Computed values

When vanadium diselenide (VSe2) (P-3m1) is calculated with PBE+D3(BJ), the lattice constant a is 3.295 Å, the lattice constant c is 5.986 Å, the density is 6.164 g/cm³, the mean distance to the nearest neighbour is 2.469 Å and the shortest distance from V to another atom is 2.469 Å. Measurements on it find a = 3.353, c = 6.101 Å (CdI2 type).
We ran PBE+D3(BJ) on Ti4S5Se3 (P3m1) (P3m1 ordering, 30% unlike pairs) and found that its density is 4.203 g/cm³, its mean distance to the nearest neighbour is 2.456 Å, its lattice constant a is 3.363 Å and its lattice constant c is 23.75 Å.
We ran PET-OMAD-S (machine-learned potential) on Ti3Ni4 (R-3) (applied [11-20]–[1-100] shear of +1.12%) and found that its energy relative to the unstrained cell is 0.192 meV/atom and its shear stress is 0.441 GPa.
We ran PBE on an ultrathin sheet of germanium selenide (GeSe) (-2% in-plane biaxial strain) and found that its lowest optical phonon at the zone centre (negative if imaginary) is 73.72 cm⁻¹.
When SnGeSi2O8 (P3) is calculated with PBE, the computed band gap is 3.25 eV.
When Hf2ZrSiO8 (Pmm2) is calculated with MACE-MPA-0 (machine-learned potential), the formation energy is -3.13 eV/atom.
We ran PBEsol on Ge5S8Se2 (P-3m1) and found that its density of states within about 0.4 eV of the Fermi level is 0.137 states/eV per atom.
We ran PBE on InGa2AlP4 (Cm) and found that its volume is 22.2 Å³/atom.